First-principles data

TiTaRu<sub>2</sub> (#123) was studied in PET-OMat-S (machine-learned potential), where its bulk modulus K equals 225 GPa.
The (001) face of stishovite (SiO<sub>2</sub>) (#136) (film thickness 4.0 Å) was studied in r2SCAN meta-GGA, where its E<sub>surf</sub> equals 3.2 J m⁻². In the lab, SiO2 (amorphous) shows a mean surface energy of 0.27 J/m² (surface enthalpy).
Within PBE+D3(BJ), HfZrS2Se2 (Cm) is found to have a computed E<sub>g</sub> (direct) of 0.449 eV.
Within PET-MAD-S 1.6 (machine-learned potential), Zn<sub>3</sub>SeTe<sub>2</sub> (#156) is found to have an average volume per atom of 27 A^3/atom.